* otherwise bare Ge(001)-(2×1), reaction F* + H* → HF(g) (recombinative desorption) at the two atoms of one dimer (Ge-F and Ge-H), slab model with a 2.56 nm² lateral cell: r2SCAN+rVV10 transition-state interatomic distance of the F–H bond made in the reaction 1.23 angstrom, d(Ge–H) at the TS (bond cleaved) 1.80 angstrom, d(Ge–F) at the TS (bond cleaved) 2.02 angstrom, lower bound on the magnitude of the imaginary frequency at the transition state 1084 cm^-1
* interfacial Sb in Mo(110)/bcc Ta(110) matched in a coincidence cell, area per solute 0.63 nm², surface cell ratio 9:8, relative rotation 19.5°, residual Ta strain 1.1% / 1.1%: r2SCAN meta-GGA (remark: not checked against measurements; an idealized interface, with no sites tried inside the Ta; an atom of the conductor has entered the other material) FS segregation energy on the Ta side of the fracture (reference: substitutional solute in bulk Mo, negative = bound) -3.78 eV
* rock-salt MgO, Ga_Mg-V_Mg pair, charge -1, atom: O with 1 Ga at 1.96 Å and 4 Mg at 2.00 to 2.15 Å, 2.0 Å from the defect: r2SCAN meta-GGA net Bader charge on O in the ground state -1.54 e, change in O Bader charge relative to the perfect crystal 0.13 e
* a-GeO2, one H2O molecule, most stable site in a single supercell, center 2.51 Å from the nearest unperturbed host atom, shortest guest–host distance d(H–O) = 1.62 Å: r2SCAN on r2SCAN+rVV10 geometries (remark: not checked against measurements; a learned potential made the glass) energy of solution from the gas phase (negative if energetically favourable) -0.83 eV
* wurtzite GaN with 12.5% Mg and 4.17% W on the cation sublattice, relaxed lattice parameters and positions (zero stress), one Ga40Mg6W2N48 SQS, no configurational averaging: HSE06 hybrid DFT (remark: this method missed its lab check) theoretical energy gap (counting any defect levels) 2.58 eV
* bare W(110), one impact of a neutral 50 eV Ar atom, incident at 75° from the normal, on a line that passes 1.79 Å from W at the top and 1.24 Å from W at the top, slab at 0 K, depths below the host's highest atom, negative above it: r2SCAN molecular dynamics (remark: one trajectory, not a mean) Ek(slab) after 25.9 fs 0.00 eV, Ek(slab) after 30.1 fs 0.00 eV, Ek(slab) after 64 fs 0.10 eV, Ek(slab) after 94 fs 0.35 eV, Ek(slab) after 127.9 fs 0.17 eV, Ek(slab) after 161.6 fs 0.16 eV
* cubic Y2O3 (Ia-3, no. 206), Bi_Y center, 6-fold O-coordinated Y site, mean distance 2.28 Å, total magnetic moment 1 μB for q = -1 and 0 μB for q = -2, metastable configuration for q = -1: r2SCAN meta-GGA (remark: one charge is never the lowest (negative U); the host also self-traps holes; such energies were too low in their lab check) Eem^vert (h⁺ capture, initial q = -2) 2.67 eV
* Mn at the Σ9 (114)[1-10] symmetric tilt grain boundary in fcc Rh, on Rh sites, solute coverage 0.82 atoms/nm²: LDA + Landauer transport (remark: the same calculation in r2SCAN missed its lab check on pure metals' clean boundaries; what a magnetic solute adds depends strongly on the functional; may not be converged) change in specific resistance relative to the clean grain boundary 0.036 fΩ m², resistance-area product 0.453 fΩ m², mean electron reflection probability 51.7 %, Landauer G/A 1.140 ×10¹⁵ S/m²
* Pt2Si (I4/mmm), free-standing 3.08 nm thick (001) film, 21 atomic layers, both faces Si-terminated, 300 K, current along [010]: RPBE on rescaled r2SCAN geometries (remark: not checked against measurements) G_ball/W 14.8 G₀/nm, ballistic Landauer conductance per cross-sectional area G/A 0.368 ×10¹⁵ S/m², area-normalized ballistic conductance relative to bulk 0.752, conductivity relative to bulk at the same constant relaxation time 0.516
* amorphous InZnO_x (In/Zn = 5/1), O atom (neighbours Zn at 1.92 Å (which has 4 O), In at 2.04 Å (4 O), In at 2.04 Å (5 O); 2.53 Å from the defect) at interstitial H (charge -1; as H on metal; nearest metals In at 1.9 Å, In at 2.0 Å, In at 2.9 Å, Zn at 3.1 Å and Zn at 3.4 Å): LAK on r2SCAN geometries (remark: such values missed their lab check; a learned potential made the glass; usually not the lowest form at this charge) ¹⁷O quadrupole coupling constant (C_Q) 4.41 MHz, EFG tensor asymmetry 0.31
* a 5-atom Sb cluster on monolayer 1T-SnS2, lowest heaped or upright form: r2SCAN+rVV10 smallest Sb-Sb separation within the cluster 2.82 angstrom, distance to the nearest surface S atom 2.53 angstrom, overall charge state of the cluster from Bader charge analysis 0.69 e, net spin magnetisation of the cluster by Hirshfeld partitioning 0.0 μB, E_adh (vs. isolated cluster at its as-adsorbed geometry, positive if bound) 1.19 eV
* zinc-blende SiGe (F-43m), Ag on Si's site, an ordered alloy, charge 0, spin 1/2, about Cs symmetry, nucleus: Ge with 3 Si at 2.35 to 2.40 Å and 1 Ag at 2.51 Å, 4.02 Å from the atom with the most spin: DD-PBE0 on HSE06 geometries (remark: not the lowest state that a search found; not HSE06's ground state; may be spin-contaminated; sensitive to the k-mesh; rough, as it's sensitive to the k-mesh; the isotropic part lacks core polarization) ⁷³Ge isotropic HF parameter a 34.8 MHz, anisotropic ⁷³Ge hyperfine coupling constant b (A∥ = a + 2b) 9.61 MHz
* baddeleyite (ZrO2), C_O-F_O pair, charge 0, spin 1/2, on the O site with 4 Zr at a mean 2.21 Å and the O site with 3 Zr at a mean 2.09 Å, about C1 symmetry, nucleus: C with 4 Zr at 2.20 to 2.27 Å, part of the defect and with the most spin: DD-PBE0 on HSE06 geometries (remark: this charge is never the stable one) carbon-13 contact hyperfine coupling 19.2 MHz, ¹³C anisotropic hyperfine parameter b (A∥ = a + 2b) 57.0 MHz, integrated spin magnetization in the atom's Voronoi volume 0.676 electrons
* defective anatase TiO2 (16 f.u. cell, 4 Ti → P, 1 Ti vacancy), most stable configuration found, fully relaxed cell: r2SCAN+rVV10 (remark: this method missed its lab check; the rutile cell can't hold a distortion that may lower it; these methods wrongly put other TiO2 phases below rutile) total-energy difference (this phase minus rutile) 24.5 meV per formula unit
* TiSi2 (Cmcm), S trapped at a vacancy of Si, the lowest of the inequivalent Si sites, S next to 8 Si and 4 Ti, including the vacancy's formation, S taken from S2 gas, removed Si referred to the pure element: PBEsol on rescaled r2SCAN geometries (remark: not checked against measurements) E_sol (no ZPE) 0.07 eV, solution energy with zero-point vibrational energy (ZPVE) evaluated at the r2SCAN level 0.10 eV
* α-Al2O3 (R-3c, no. 167), Pt_i center, charge +1, spin 1/2, about C1 symmetry, nucleus: Pt with 5 O at 2.02 to 2.31 Å and 1 Al at 2.19 Å, part of the defect and with the most spin: PBEsol on HSE06 geometries integrated spin magnetization in the atom's Voronoi volume 0.602 electrons
* Si3N4 on polar-face GaN, N dangling bond (backed by two Si) (charge 0; spin moment 1 μB; 3.3 Å into the amorphous Si3N4 from the interface at the Ga face (0001) of GaN; nearest its centre are N at 0.0 Å, Si at 1.7 Å and Si at 1.7 Å) in a stack: PBEsol on HSE06 geometries (remark: atoms' shifts narrowly missed their lab check; one small model of the interface) defect-induced initial-state Si 2p binding-energy shift averaged over 2 atoms 3.4 Å from the defect center 0.01 eV
* (101) surface of α-cristobalite SiO2 with 4.9 Q³ silanols/nm², band of the C-C stretch of CH bonded to two C and Hf (the lower in wavenumber of 2 such; 2 modes per cell) at the reacting site after the step O-Hf(C5H5)2Cl* + H2O → O-Hf(C5H5)2(OH)* + HCl (earlier: HfCp2Cl2 binds at O-H and loses Cl as HCl), computational cell 1.6 nm² in area: DFT (PBEsol) (remark: such values missed their lab check in r2SCAN+rVV10; another conformer than in r2SCAN+rVV10; the product may have lower forms) intensity-weighted mean harmonic frequency 1138 cm^-1
* Hf0.5Zr0.5O2:Ge,Ti (6.25 and 6.25 cat%, respectively) in the monoclinic P21/c phase, relaxed lattice parameters and positions (zero stress), one Hf14Zr14Ge2Ti2O64 SQS, no configurational averaging: r2SCAN+rVV10 (remark: not checked against measurements) total energy relative to the ferroelectric orthorhombic phase (Pca21) -29.9 meV per formula unit
* pristine In0.5Ga0.5As(110), surface Ga atom (bonded to 3 As, and to As of the adsorbate; 0.6 Å below the adsorbate-free surface's top heavy atom) beside intact adsorbed AsH3, at a coverage of 0.69/nm²: HSE06 ΔSCF on r2SCAN+rVV10 geometries (remark: its lab check passed, but had no case like this; the alloy is an ordered stand-in) Ga 2p3/2 relative binding energy (substrate line set to zero) 0.12 eV
* Al3Sc (Pm-3m, no. 221), vacancy-mediated migration of Bi, on the Al sublattice, in a pair with one Al vacancy: optB86b-vdW on r2SCAN geometries (remark: not checked against measurements; activation energies built on it missed their lab check) 3D migration barrier 1.10 eV, maximum saddle-point energy of the dopant-moving jumps, with the lowest dopant–vacancy pair as zero 0.74 eV
* solid Ti2(dmae)4(C2H4O2)2 (C2H4O2 has SMILES [O-]CC[O-]), molecular crystal, space group P-1, Z = 1 in the primitive cell: r2SCAN+rVV10//rev-vdW-DF2 (remark: the same calculation in rev-vdW-DF2 missed its lab check on differences between like compounds; melting and decomposition are ignored) vapour pressure at 25 °C expressed as log₁₀(p/Pa) -8.9, vapour pressure at 175 °C expressed as log₁₀(p/Pa) -0.5, vapour pressure at 225 °C expressed as log₁₀(p/Pa) 1.1, vapour pressure at 275 °C expressed as log₁₀(p/Pa) 2.5, temperature giving 1 Torr saturation vapor pressure over the solid 535 K
* gaseous ScH(NMe2)2, name: bis(dimethylamido)hydridoscandium: r2SCAN-D4//ωB97X-D3(BJ) (remark: not checked against measurements) VIE 7.38 eV, adiabatic ionization potential 7.23 eV, adiabatic electron affinity 0.43 eV, vertical detachment energy (VDE) of the anion 0.62 eV
* SiO2 on Si0.5Ge0.5(001) strained to Si, Si dangling bond (backed by two Si and one Ge, a centre of the Pb family) near the interface, 0.9 Å into the Si0.5Ge0.5 from interface 1, total charge 0, reaction: Si-H + H2O → Si-OH + H2: r2SCAN + harmonic transition-state theory (remark: one path at one site in one model; the reactants have a lower arrangement; only H's modes are counted; no tunnelling; not checked against measurements) KIE (kH/kD) of the forward reaction at 125 °C 4.5, KIE (kH/kD) of the forward reaction at 400 °C 2.6